Simulation summary

| compound | space group | system | functional | remark | result |
|---|---|---|---|---|---|
| ZnUGe2 | P4/mmm, #123 | - | DFT (r2SCAN) | - | bulk modulus B 93 GPa |
| Ga3CuAs2Te2 | P-4m2, #115 | pair: Cu Ga | PET-MAD, in a cluster expansion on structures that the potential relaxed and DFT didn't | - | disordering temperature from a cluster expansion fitted to a machine-learning potential 3390 K; antisite fraction at 1000 K from an MLIP-based cluster expansion 1.0 %; cluster-expansion ordering energy based on a machine-learned interatomic potential 109 meV atom⁻¹ |
| Sn7Be8SiAs12P4 | P1, #1 | (2-10) face | DFT (r2SCAN) | may be polar | surface formation energy 0.93 J/m² |
| Ag16Cd7Ge8TaTe8Se24 | Cm, #8 | - | r2SCAN+rVV10 | - | net magnetic moment μ 0.00 μ_B/atom |
| LiB6 | Pm-3m, #221 | (110) face | DFT (r2SCAN) | - | work function Φ 4.85 eV |
| Zr5SiSb3 | P63/mcm, #193 | - | DFT (r2SCAN) | - | density ρ 7.46 g/cm3; energy relative to the most stable decomposition products -19 meV atom⁻¹; E_coh 5.41 eV atom⁻¹; DOS at the Fermi level 0.42 per eV per atom |
| In4Pt4La3 | Immm, #71 | - | DFT (r2SCAN) | - | G 21 GPa; modulus of elasticity 59 GPa |
| Zn7Ir2Ba3 | I4/mmm, #139 | - | DFT (r2SCAN) | - | area fraction of {001} facets in the Wulff shape 48 % |
| Y5Al3C4 | C2/m | - | DFT (r2SCAN) | - | volume 18.4 Å3/atom |
| CdPt2Sb | Pbcm, #57 | (010) face | r2SCAN+rVV10 | - | surface formation energy 1.08 J/m² |
| InAuTe2 | I-42m, #121 | - | r2SCAN+rVV10 | - | bulk modulus B 23 GPa |
| InMgCuTe3 | Cm, #8 | - | the study of doping limits (r2SCAN+rVV10, against HSE06's band edges) | - | depth of the n-type pinning level below the bottom of the conduction band 0.51 eV; Fermi-level limit for hole doping, measured upward from the top of the valence band 0.24 eV |
| CuAu-ordered InCuTe2 | P-4m2, #115 | (112) face | DFT (r2SCAN) | - | surface formation energy 0.35 J/m² |
| ZnGaAlSe4 | I-4 | - | DFT (r2SCAN) | - | volume 24.2 Å3/atom |
| BeCu2SiTe4 | I-42m, #121 | (101) face | r2SCAN+rVV10 | - | surface formation energy 0.53 J/m² |
| Nb5Se2 | I4/mmm, #139 | - | r2SCAN+rVV10 | - | elongation of the Wulff shape 1; particle flatness (Wulff model) 5.71; dominant facet family's share of the equilibrium crystal shape (ECS) area 75 %; surface energy weighted by Wulff facet area fractions 0.63 J/m²; 5 nm particle formation energy -0.378 eV atom⁻¹; sphericity of the Wulff shape 0.59 |
| wolframite-type WMgO4 | P2/c, #13 | - | DFT (r2SCAN) | - | elongation of the Wulff shape 1.072; particle flatness (Wulff model) 1.5; dominant facet family's share of the equilibrium crystal shape (ECS) area 24 %; surface energy weighted by Wulff facet area fractions 0.87 J/m²; 5 nm particle formation energy -2.576 eV atom⁻¹; sphericity of the Wulff shape 0.90 |
| CuY2S | Cmcm, #63 | - | hybrid DFT (HSE06) | - | calculated band gap 0.00 eV |
| La3Ni6Si2 | Im-3m | - | DFT (r2SCAN) | - | formation energy per atom -0.48 eV atom⁻¹ |
| Pt3Hf2 | I4/mmm, #139 | - | DFT (r2SCAN) | - | formation energy per atom -1.18 eV atom⁻¹ |
| Be4CrMo | P-3m1, #164 | - | DFT (r2SCAN) | - | maximum on-site magnetic moment 2.58 μ_B; saturation magnetisation μ_0M_s 0.00 T; magnitude of the spin polarization at the Fermi level 0.00 %; ferromagnetic stabilization energy relative to the lowest competing magnetic order -325 meV per magnetic atom |
| ordered Hf1.5Zr0.5C | R-3m, #166 | dilute N dopant | DFT (r2SCAN) | - | C-site substitutional solution enthalpy of N -3.94 eV; heat of solution of nitrogen on the carbon sublattice at the solubility limit 0.42 eV; misfit volume of substitutional nitrogen on the carbon sublattice -2.0 Å3 |
| Al3LaCaO7 | P21, #4 | - | DFT (r2SCAN) | - | formation energy per atom -3.45 eV atom⁻¹ |
| MgCa2Sr2 | I4/mmm, #139 | - | r2SCAN+rVV10 | - | density ρ 2.17 g/cm3; energy relative to the most stable decomposition products 32 meV atom⁻¹; E_coh 2.03 eV atom⁻¹; DOS at the Fermi level 1.22 per eV per atom |